When orthorhombic tridymite (SiO<sub>2</sub>) (C222<sub>1</sub>, #20) (+1% biaxial strain in the (001) plane) is calculated with GGA-PBEsol, the min. optical phonon freq. at Γ (imag. as negative) is 43.09 cm^-1.
In the lab, Cu2SiS3 (Cmc21) shows a thermal conductivity of 2.3 W/(m K) (high-temperature form, 300 K). When Cu2SiS3 (Cmc21) is calculated with r²SCAN, the min. optical phonon freq. at Γ (imag. as negative) is 68.88 cm^-1, the isotropic average of the lattice thermal conductivity tensor at 300 K is 6.002 W/m·K and the κ<sub>l</sub>,avg (300 K, no isotope scattering) is 6.030 W/m·K.
We ran HSE on PtPdAgSb (F-43m) and found that its min. optical phonon freq. at Γ (imag. as negative) is 97.18 cm^-1.
We ran PET-OMat-S (machine-learned potential) on Ca1 Ni2 Si1 (Pmmn, #59) (on the lattice of BaNi2Si) and found that its min. optical phonon freq. at Γ (imag. as negative) is 72.45 cm^-1.
When Nb1 Ni2 Si2 (I4/mmm, #139) is calculated with LDA, the min. optical phonon freq. at Γ (imag. as negative) is 164.4 cm^-1.
When D022 TaNi<sub>3</sub> (-3.6% biaxial strain in the (001) plane) is calculated with HISS, the min. optical phonon freq. at Γ (imag. as negative) is 156.8 cm^-1.
When PtRuCuAl (P42/mmc) is calculated with GGA-PBEsol, the min. optical phonon freq. at Γ (imag. as negative) is 77.77 cm^-1.
When β′-TiNi<sub>2</sub>Al is calculated with rVV10, the min. optical phonon freq. at Γ (imag. as negative) is 124.4 cm^-1.
We ran HSE on Mg4La2AlInO2 (I4/mmm) and found that its min. optical phonon freq. at Γ (imag. as negative) is -63.28 cm^-1.
When Al4 Cu1 Ru3 (Pmmm, #47) is calculated with GGA-PBEsol, the min. optical phonon freq. at Γ (imag. as negative) is 121.3 cm^-1, the λ<sub>e</sub>-ph is 0.134 and the electronic MFP λ<sub>e</sub> (T = 300 K) is 26.41 nm.
We ran GGA-PBEsol on Li2 Si1 Sr1 Te4 (I-42m, #121) and found that its min. optical phonon freq. at Γ (imag. as negative) is 46.98 cm^-1.
When Au1 Cu1 Ge2 Sr1 (I-4m2, #119) is calculated with HSE12, the min. optical phonon freq. at Γ (imag. as negative) is 43.34 cm^-1.
We ran PET-MAD-S 1.6+D3(BJ) (machine-learned potential) on ordered CsK<sub>1.5</sub>Na<sub>0.5</sub>H<sub>2</sub>Br (Amm2, #38) and found that its min. optical phonon freq. at Γ (imag. as negative) is 39.07 cm^-1.
We ran PET-OMat-S (machine-learned potential) on Ag1 Pt5 (C2/m, #12) and found that its min. optical phonon freq. at Γ (imag. as negative) is 70.87 cm^-1.
When A15 Fe (Pm-3n) is calculated with GGA-PBEsol, the min. optical phonon freq. at Γ (imag. as negative) is 160.0 cm^-1.
We ran HSE on Mo1 Nb2 Ru1 (C2/m, #12) and found that its min. optical phonon freq. at Γ (imag. as negative) is 81.77 cm^-1.
We ran GGA-PBEsol on ordered Mg<sub>0.4</sub>Cd<sub>0.6</sub>S (R3m, #160) (at 1 GPa) and found that its min. optical phonon freq. at Γ (imag. as negative) is 29.29 cm^-1, its direction-averaged optical dielectric constant is 5.317, its mean long-wavelength refractive index is 2.306 and its refractive index difference n<sub>e</sub> − n<sub>o</sub> is -0.024.
When Sr2SnI6 (C2/m) (+3% biaxial strain in the (001) plane) is calculated with LDA, the min. optical phonon freq. at Γ (imag. as negative) is 11.01 cm^-1.
When Al2 Zr1 (P6/mmm, #191) is calculated with vdW-DF3-opt2, the min. optical phonon freq. at Γ (imag. as negative) is 140.2 cm^-1.
We ran SevenNet-0 (machine-learned potential) on Ca2 La1 O6 Ta1 (C2/m, #12) and found that its min. optical phonon freq. at Γ (imag. as negative) is 48.65 cm^-1.
When TaNbPt2Pd8 (C2/m) (+1.5% uniaxial strain along [100]) is calculated with r²SCAN, the min. optical phonon freq. at Γ (imag. as negative) is 56.10 cm^-1.
When Cu1 Mo1 Ni1 (P-6m2, #187) is calculated with HSE, the min. optical phonon freq. at Γ (imag. as negative) is 103.8 cm^-1.
When PtNiGeSi (Pmm2) is calculated with SOGGA, the min. optical phonon freq. at Γ (imag. as negative) is 133.6 cm^-1.
When Ca1 Ir1 Mn1 Si2 (I-4m2, #119) is calculated with r²SCAN, the min. optical phonon freq. at Γ (imag. as negative) is 161.7 cm^-1.